We ran G0W0@ωB97X-D3(BJ)//ωB97X-D3(BJ) on gaseous AlH3(OMe2) (name: (dimethyl ether)trihydridoaluminium) (remark: not checked against measurements) and found that its binding energy of occupied level 2, counted from the highest, with levels of like energy grouped is 12.3 eV, its binding energy of occupied level 3, counted from the highest, with levels of like energy grouped is 13.1 eV, its binding energy of occupied level 4, counted from the highest, with levels of like energy grouped is 14.7 eV, its binding energy of occupied level 5, counted from the highest, with levels of like energy grouped is 15.0 eV, its binding energy of occupied level 6, counted from the highest, with levels of like energy grouped is 15.6 eV and its binding energy of occupied level 7, counted from the highest, with levels of like energy grouped is 17.8 eV. We ran G0W0@ωB97X-D3(BJ)//ωB97X-D3(BJ) on gaseous SnCl3(NiPr2) (name: trichloro(diisopropylamido)tin) (remark: not checked against measurements) and found that its binding energy of occupied level 2, counted from the highest, with levels of like energy grouped is 11.3 eV, its binding energy of occupied level 3, counted from the highest, with levels of like energy grouped is 11.8 eV, its binding energy of occupied level 4, counted from the highest, with levels of like energy grouped is 12.1 eV, its binding energy of occupied level 5, counted from the highest, with levels of like energy grouped is 12.2 eV, its binding energy of occupied level 6, counted from the highest, with levels of like energy grouped is 12.4 eV and its binding energy of occupied level 7, counted from the highest, with levels of like energy grouped is 12.5 eV. We ran G0W0@ωB97X-D3(BJ)//ωB97X-D3(BJ) on gaseous SnMe3Cl (name: chlorotrimethyltin) (remark: not checked against measurements) and found that its binding energy of occupied level 2, counted from the highest, with levels of like energy grouped is 11.5 eV, its binding energy of occupied level 3, counted from the highest, with levels of like energy grouped is 11.7 eV, its binding energy of occupied level 4, counted from the highest, with levels of like energy grouped is 14.3 eV, its binding energy of occupied level 5, counted from the highest, with levels of like energy grouped is 14.6 eV, its binding energy of occupied level 6, counted from the highest, with levels of like energy grouped is 15.6 eV and its binding energy of occupied level 7, counted from the highest, with levels of like energy grouped is 22.3 eV. We ran G0W0@ωB97X-D3(BJ)//ωB97X-D3(BJ) on gaseous Mg(iPr)2 (name: diisopropylmagnesium) (remark: not checked against measurements) and found that its binding energy of occupied level 2, counted from the highest, with levels of like energy grouped is 9.1 eV, its binding energy of occupied level 3, counted from the highest, with levels of like energy grouped is 11.6 eV, its binding energy of occupied level 4, counted from the highest, with levels of like energy grouped is 11.7 eV, its binding energy of occupied level 5, counted from the highest, with levels of like energy grouped is 13.3 eV, its binding energy of occupied level 6, counted from the highest, with levels of like energy grouped is 13.7 eV and its binding energy of occupied level 7, counted from the highest, with levels of like energy grouped is 14.6 eV. When gaseous SnEt4 (name: tetraethyltin) is calculated with G0W0@ωB97X-D3(BJ)//ωB97X-D3(BJ) (remark: not checked against measurements), the binding energy of occupied level 2, counted from the highest, with levels of like energy grouped is 12.3 eV, the binding energy of occupied level 3, counted from the highest, with levels of like energy grouped is 12.5 eV, the binding energy of occupied level 4, counted from the highest, with levels of like energy grouped is 12.7 eV, the binding energy of occupied level 5, counted from the highest, with levels of like energy grouped is 12.8 eV, the binding energy of occupied level 6, counted from the highest, with levels of like energy grouped is 13.1 eV and the binding energy of occupied level 7, counted from the highest, with levels of like energy grouped is 14.4 eV. When gaseous MgEt2 (name: diethylmagnesium) is calculated with G0W0@ωB97X-D3(BJ)//ωB97X-D3(BJ) (remark: not checked against measurements), the binding energy of occupied level 2, counted from the highest, with levels of like energy grouped is 9.6 eV, the binding energy of occupied level 3, counted from the highest, with levels of like energy grouped is 12.0 eV, the binding energy of occupied level 4, counted from the highest, with levels of like energy grouped is 12.3 eV, the binding energy of occupied level 5, counted from the highest, with levels of like energy grouped is 14.1 eV, the binding energy of occupied level 6, counted from the highest, with levels of like energy grouped is 14.6 eV and the binding energy of occupied level 7, counted from the highest, with levels of like energy grouped is 19.4 eV. When gaseous SbCl2(OtBu) (name: (tert-butoxo)dichloroantimony) is calculated with G0W0@ωB97X-D3(BJ)//ωB97X-D3(BJ) (remark: not checked against measurements), the binding energy of occupied level 2, counted from the highest, with levels of like energy grouped is 10.8 eV, the binding energy of occupied level 3, counted from the highest, with levels of like energy grouped is 11.4 eV, the binding energy of occupied level 4, counted from the highest, with levels of like energy grouped is 11.7 eV, the binding energy of occupied level 5, counted from the highest, with levels of like energy grouped is 12.1 eV, the binding energy of occupied level 6, counted from the highest, with levels of like energy grouped is 12.5 eV and the binding energy of occupied level 7, counted from the highest, with levels of like energy grouped is 12.7 eV. When gaseous GaMe2I (name: iododimethylgallium) is calculated with G0W0@ωB97X-D3(BJ)//ωB97X-D3(BJ) (remark: not checked against measurements), the binding energy of occupied level 2, counted from the highest, with levels of like energy grouped is 9.6 eV, the binding energy of occupied level 3, counted from the highest, with levels of like energy grouped is 10.3 eV, the binding energy of occupied level 4, counted from the highest, with levels of like energy grouped is 10.8 eV, the binding energy of occupied level 5, counted from the highest, with levels of like energy grouped is 14.3 eV, the binding energy of occupied level 6, counted from the highest, with levels of like energy grouped is 14.4 eV and the binding energy of occupied level 7, counted from the highest, with levels of like energy grouped is 20.5 eV. When gaseous AlH2(OtBu) (name: (tert-butoxo)dihydridoaluminium) is calculated with G0W0@ωB97X-D3(BJ)//ωB97X-D3(BJ) (remark: not checked against measurements), the binding energy of occupied level 2, counted from the highest, with levels of like energy grouped is 10.5 eV, the binding energy of occupied level 3, counted from the highest, with levels of like energy grouped is 11.5 eV, the binding energy of occupied level 4, counted from the highest, with levels of like energy grouped is 12.7 eV, the binding energy of occupied level 5, counted from the highest, with levels of like energy grouped is 13.0 eV, the binding energy of occupied level 6, counted from the highest, with levels of like energy grouped is 13.3 eV and the binding energy of occupied level 7, counted from the highest, with levels of like energy grouped is 14.0 eV. We ran G0W0@ωB97X-D3(BJ)//ωB97X-D3(BJ) on gaseous GaEt (name: ethylgallium) (remark: not checked against measurements) and found that its binding energy of occupied level 2, counted from the highest, with levels of like energy grouped is 12.1 eV, its binding energy of occupied level 3, counted from the highest, with levels of like energy grouped is 12.4 eV, its binding energy of occupied level 4, counted from the highest, with levels of like energy grouped is 12.7 eV, its binding energy of occupied level 5, counted from the highest, with levels of like energy grouped is 14.7 eV, its binding energy of occupied level 6, counted from the highest, with levels of like energy grouped is 15.1 eV and its binding energy of occupied level 7, counted from the highest, with levels of like energy grouped is 19.9 eV. When gaseous ZnH(SiMe3) (name: hydrido(trimethylsilyl)zinc) is calculated with G0W0@ωB97X-D3(BJ)//ωB97X-D3(BJ) (remark: not checked against measurements), the binding energy of occupied level 2, counted from the highest, with levels of like energy grouped is 10.8 eV, the binding energy of occupied level 3, counted from the highest, with levels of like energy grouped is 11.6 eV, the binding energy of occupied level 4, counted from the highest, with levels of like energy grouped is 13.7 eV, the binding energy of occupied level 5, counted from the highest, with levels of like energy grouped is 14.4 eV, the binding energy of occupied level 6, counted from the highest, with levels of like energy grouped is 15.4 eV and the binding energy of occupied level 7, counted from the highest, with levels of like energy grouped is 16.8 eV. When gaseous AlH3(C2H4) (name: (ethylene)trihydridoaluminium) is calculated with G0W0@ωB97X-D3(BJ)//ωB97X-D3(BJ) (remark: not checked against measurements), the binding energy of occupied level 2, counted from the highest, with levels of like energy grouped is 11.6 eV, the binding energy of occupied level 3, counted from the highest, with levels of like energy grouped is 14.2 eV, the binding energy of occupied level 4, counted from the highest, with levels of like energy grouped is 14.6 eV, the binding energy of occupied level 5, counted from the highest, with levels of like energy grouped is 16.0 eV, the binding energy of occupied level 6, counted from the highest, with levels of like energy grouped is 17.5 eV and the binding energy of occupied level 7, counted from the highest, with levels of like energy grouped is 20.7 eV. We ran G0W0@ωB97X-D3(BJ)//ωB97X-D3(BJ) on gaseous Te(SH)2 (name: bis(sulfanyl)tellurium) (remark: not checked against measurements) and found that its binding energy of occupied level 2, counted from the highest, with levels of like energy grouped is 9.7 eV, its binding energy of occupied level 3, counted from the highest, with levels of like energy grouped is 9.9 eV, its binding energy of occupied level 4, counted from the highest, with levels of like energy grouped is 11.7 eV, its binding energy of occupied level 5, counted from the highest, with levels of like energy grouped is 12.3 eV, its binding energy of occupied level 6, counted from the highest, with levels of like energy grouped is 13.9 eV and its binding energy of occupied level 7, counted from the highest, with levels of like energy grouped is 14.7 eV. When gaseous InH2(hmds) (name: (bis(trimethylsilyl)amido)dihydridoindium) is calculated with G0W0@ωB97X-D3(BJ)//ωB97X-D3(BJ) (remark: not checked against measurements), the binding energy of occupied level 2, counted from the highest, with levels of like energy grouped is 9.9 eV, the binding energy of occupied level 3, counted from the highest, with levels of like energy grouped is 10.7 eV, the binding energy of occupied level 4, counted from the highest, with levels of like energy grouped is 11.4 eV, the binding energy of occupied level 5, counted from the highest, with levels of like energy grouped is 11.7 eV, the binding energy of occupied level 6, counted from the highest, with levels of like energy grouped is 11.7 eV and the binding energy of occupied level 7, counted from the highest, with levels of like energy grouped is 13.5 eV. When gaseous GaH(OH2) (name: aquahydridogallium) is calculated with G0W0@ωB97X-D3(BJ)//ωB97X-D3(BJ) (remark: not checked against measurements), the binding energy of occupied level 2, counted from the highest, with levels of like energy grouped is 12.1 eV, the binding energy of occupied level 3, counted from the highest, with levels of like energy grouped is 14.0 eV, the binding energy of occupied level 4, counted from the highest, with levels of like energy grouped is 16.1 eV, the binding energy of occupied level 5, counted from the highest, with levels of like energy grouped is 20.0 eV, the binding energy of occupied level 6, counted from the highest, with levels of like energy grouped is 25.4 eV and the binding energy of occupied level 7, counted from the highest, with levels of like energy grouped is 33.5 eV. We ran G0W0@ωB97X-D3(BJ)//ωB97X-D3(BJ) on gaseous SnCl3(NMe2) (name: trichloro(dimethylamido)tin) (remark: not checked against measurements) and found that its binding energy of occupied level 2, counted from the highest, with levels of like energy grouped is 12.0 eV, its binding energy of occupied level 3, counted from the highest, with levels of like energy grouped is 12.0 eV, its binding energy of occupied level 4, counted from the highest, with levels of like energy grouped is 12.4 eV, its binding energy of occupied level 5, counted from the highest, with levels of like energy grouped is 13.1 eV, its binding energy of occupied level 6, counted from the highest, with levels of like energy grouped is 13.7 eV and its binding energy of occupied level 7, counted from the highest, with levels of like energy grouped is 13.8 eV.